First-principles data

## Fe6Ga (R-3m, #166), (0001) slab, 11.4 Å film
PBEsol results
net magnetic moment μ: 2.0 μB/atom

## As2CoCr (Pmn21, #31)
rMS-RPBEl results
net magnetic moment μ: 0.8 μB/atom

## CoMo6Rh (Pm-3, #200)
r2SCAN results
net magnetic moment μ: 0.3 μB/atom

## Cu5NiPt4 (C2/m, #12), (100) slab, 13.0 Å film
r2SCAN results
net magnetic moment μ: 0.2 μB/atom

## NpAl4 (Imma), (100) surface, 4.4 Å film
PBEsol results
remark: not the ground state; doubtful
net magnetic moment μ: 0.9 μB/atom

## CoMnO4 (C2/m, #12)
MGGAC results
net magnetic moment μ: 0.7 μB/atom

## ClCoF (P21/m, #11), two-dimensional crystal, 2 layers
rVV10 results
net magnetic moment μ: 1.0 μB/atom

## Rb2RuCl4Br2 (I4/mmm), (100) surface, 10.7 Å film
HSE06 results
net magnetic moment μ: 0.2 μB/atom